Calculated properties

thermal ALD of CoSi2 on Si-terminated CoSi2(111) from CoCp(CO)2, then SiH3Cl, doses: 10 Pa for 2 s then 100 Pa for 10 s, with 5 s purges by a mean-field microkinetic model on optB88-vdW//rev-vdW-DF2 (worse than guessing on published processes) (remark: this model missed its lab check; growth from the precursor alone may be false; the model has no sink for the precursor's carbon, so any that stays limits growth; some by-products' volatility is assumed; no growth of CoSi2, with solid C favoured; that may be false, as this functional puts deposition too far uphill) -> net Co growth per cycle (400 °C) 0.064 atoms/nm², net Si growth per cycle (400 °C) 0.13 atoms/nm²